crystal & symmetry & case & theory & remark & vacuum work function [eV] \\
\hline
trigonal MoWN2 & P3m1 & (11-20) surface, 7.3-Å-thick slab & DFT-r2SCAN & - & 4.13 \\
tetragonal ZnRu2Ge & P4/mmm & (110) surface, 6.3-Å-thick slab & vdW-DF-cx & - & 4.85 \\
CuSnO2 & P4mm & sheet, 2 layers & PBE+D3(BJ) & - & 5.09 \\
tetragonal ditantalum silicide & I4/mcm & (100) surface, 9.2-Å-thick slab & DFT-PBE & - & 3.78 \\
hexagonal trirubidium arsenide & - & (0001) surface, 10.9-Å-thick slab & DFT-PBE & doubtful & 2.00 \\
CoCu & C2/m & (100) surface, 12.1 Å film & AM05 & - & 4.77 \\
HfMoP & P-62m & (10-10) surface, 12.0 Å film & DFT-PBE & - & 3.89 \\
monoclinic In2Sb2Se3Te3 & Cm & two-dimensional (2D) nanosheet, 1 monolayer & PBE+D3(BJ) & doubtful & 5.20 \\